Simulation summary

According to PBEsol, zircon-type YVO4 (+0.5% uniaxial strain along [001]) has a strain energy of 0.233 meV atom⁻¹ and a uniaxial tensile stress (negative in compression) of 1.303 GPa.